Simulation summary

[HSE12s] IrCo4Ni3 in P3m1, (11-20) surface, 5.1 Å film: calculated band-gap energy = 0.00 eV